Compound, Space group, System, Method, Remark, Result
B1 ScN, -, "Sc-site Mo, 1 in 16", HSE06, -, substitution energy 4.02 eV
AgCu4, P4/nmm, "(110) surface, 7.6 Å film", PBEsol, -, calculated Eg 0.00 eV
hexagonal Zr9Mo4O3, "P6_3/mmc, No. 194", "Zr-site Hf (14-fold site), 1 in 18", PBEsol, -, average DOS within approximately ±0.4 eV of the Fermi level 0.690 states/eV per atom
hexagonal La2RhAs2(11-20), "P6_3/mmc, No. 194", 6.4 Å film, HSE06, -, calculated Eg 0.00 eV
Ga4Al3N7, Imm2, -, PET-OMAD-S (machine-learned potential), -, formation energy -0.98 eV/atom
cubic FeRhPdZn, "F-43m, No. 216", "neutral Zn antisite on the Pd site, 32-atom cell", PBEsol, -, average DOS within approximately ±0.4 eV of the Fermi level 0.747 states/eV per atom; near-EF spin polarization -66.13 %; total spin moment ms of the cell 30.32 μ_B; max. atomic spin moment ms 3.185 μ_B
tetragonal Co2NiAl5(100), "I4mm, No. 107", 9.9 Å film, PBEsol, -, average DOS within approximately ±0.2 eV of the Fermi level 0.515 states/eV per atom
cubic perovskite KCuF3, -, -, PBEsol, -, average DOS within approximately ±0.4 eV of the Fermi level 0.332 states/eV per atom
CaYPd4Al2, P-6m2, -, PBEsol, -, average DOS within approximately ±0.2 eV of the Fermi level 0.516 states/eV per atom; G_Hill 37.56 GPa; Hill-averaged Young's modulus 98.39 GPa; elastic constant C11 163.3 GPa; elastic constant C12 84.87 GPa; elastic constant C13 53.68 GPa
hexagonal Ti4AlAsN2, "P-6m2, No. 187", "neutral Al antisite on the Ti site (site 1 of 2), 32-atom cell, from the pure elements", PBEsol, -, E_f 2.66 eV
hexagonal AuCuGa2O4, "P-6m2, No. 187", -, MACE-MPA-0+D3(BJ) (machine-learned potential), -, elastic constant C44 26.16 GPa; νH 0.341; longitudinal sound speed in the polycrystalline material 4.952 km s⁻¹; aggregate shear-wave velocity VS 2.433 km s⁻¹; Debye temperature ΘD from the average sound velocity 357.9 K
tetragonal TiNb2Sn, "P4_2/mmc, No. 131", "Nb-site Ta, 1 in 16", OFR2, -, average DOS within approximately ±0.4 eV of the Fermi level 1.224 states/eV per atom
Pd3Te2, -, "slab cut parallel to the (010) plane, about 11 Å thick, with S for the outermost Te", HSE06, -, calculated Eg 0.00 eV
monoclinic Cr3Rh4(100), "C2/m, No. 12", 8.2 Å film, PBEsol, doubtful, surface energy γ 2.89 J/m²
orthorhombic CaYRhGa(010), "Amm2, No. 38", 6.0 Å film, BEEF-vdW, -, work function 3.55 eV
triclinic SiAsS, "P-1, No. 2", "ultrathin sheet, 4 layers", HLE17, doubtful: the cell may not be fully relaxed, electron band mass 0.47 mₑ
orthorhombic Y2CuO4(110), "Cmce, No. 64", 4.9 Å film, HISS, -, average DOS within approximately ±0.2 eV of the Fermi level 0.173 states/eV per atom
orthorhombic Sc2NiAs(010), "Amm2, No. 38", 9.1 Å film, BEEF-vdW, doubtful: it includes the strain energy of another functional's geometry, surface energy γ 1.62 J/m²
tetragonal Mg3BN3(110), "P4/mmm, No. 123", 8.7 Å film, PBEsol, -, E_vac − E_VBM 3.86 eV
monoclinic Ti9Sc2Al25, "Cm, No. 8", close pair, SevenNet-0 (machine-learned potential), -, pair binding energy (negative = bound) 0.769 eV
tetragonal Ta3WMo2N4, "P4mm, No. 99", -, r²SCAN, -, a-axis length 3.031 angstrom; cell parameter along the c axis 12.68 angstrom
monoclinic Cd3ZnSe2Te2, "Pm, No. 6", "Cd-site Al (site 2 of 3), 1 in 12", BEEF-vdW, -, substitution energy 0.59 eV
trigonal InGa5As4Sb2, "P3m1, No. 156", "neutral As antisite on the Ga site (site 2 of 5), 36-atom cell", r²SCAN, -, average outward breathing displacement of the defect's nearest neighbours 0.124 angstrom; displacement d_max of the most displaced host atom 0.242 angstrom
orthorhombic TaNbMo2, "Cmm2, No. 35", -, PBEsol, -, mean atomic volume 16.4 A^3/atom
cubic Ba2RuAlO6, "Fm-3m, No. 225", "neutral Ba-site vacancy, 30-atom cell", r²SCAN, not the ground state; doubtful: two programs disagree under PBEsol, total spin moment ms of the cell 7.001 μ_B; max. atomic spin moment ms 1.808 μ_B
monoclinic ZrTe3, "P2_1/m, No. 11", "Te-site P (site 3 of 3), 1 in 24", r²SCAN, -, average DOS within approximately ±0.4 eV of the Fermi level 0.286 states/eV per atom
monoclinic Ca5VO6, "C2/m, No. 12", "O-site S (site 1 of 2), 1 in 24", HSE06, not the ground state, substitution energy 3.16 eV
orthorhombic BaYAgSe3(110), "Cmcm, No. 63", 4.0 Å film, r²SCAN, -, E_vac − E_CBM 3.31 eV
orthorhombic FrCuO2, "Cmcm, No. 63", -, r²SCAN, doubtful, directional harmonic mean hole mass ⟨1/mh*⟩⁻¹ 3.425 mₑ
tetragonal BaMg2AgGa, "I4mm, No. 107", -, r²SCAN, -, a-axis length 4.771 angstrom; cell parameter along the c axis 11.54 angstrom
orthorhombic InAlPAs(100), "Pmn2_1, No. 31", 4.1 Å film, WC, -, E_vac − E_VBM 5.62 eV
tetragonal SnSi3, "P-4m2, No. 115", "neutral Sn antisite on the Si site (site 3 of 5), 24-atom cell, Sn-rich", BLYP, doubtful: it includes the strain energy of another functional's geometry, E_f 1.00 eV